Simulation summary

G₀W₀@r²SCAN run on orthorhombic ordered ZnPdW1.5Mo0.5S8 [Cmm2], gap: G0W0, wavelength: 589, thickness: 500 finished: computed G₀W₀ quasiparticle gap to which the spectrum is aligned = 2.25 eV